B2NP in P3m1, (11-20) facet, slab thickness = 4.3 Å / HSE / calculated band-gap energy 1.08 eV
ordered Ge1.5Si1.5N4 in P-6, O-for-N substitution (ON) (next to 3 Si), 1 in every 16 substituted / GGA-PBE / lattice parameter a 7.961 Å / cell length c 3.022 Å / doped-site bond distance d_avg, averaged over the 3 nearest neighbours 1.828 Å / relative change in volume per atom 1.939 %